Calculated properties

formula; case; functional; Wiberg bond index (WBI) for the Ge-Ge bond to the departing group; IAO net charge q(Ge) of the central atom [e]; IAO charge on the leaving Ge [e]
second transition state of HF2⁻-induced Ge-Ge bond cleavage in the Ge cluster model Ge(GeH3)(OH)2-GeH3 in aqueous solution; "3 further explicit waters, etchant at 1 mol/L, associative path; at this point: Ge-Ge breaks"; ωB97M-V/SMD//B3LYP-D4; 0.11; 1.35; -0.38